Calculated properties

When ordered Ge<sub>0.6</sub>Si<sub>0.4</sub> (space group I4<sub>1</sub>/amd) is calculated with HISS (remark: without LO-TO splitting), the highest zone-center phonon frequency is 498 cm-1.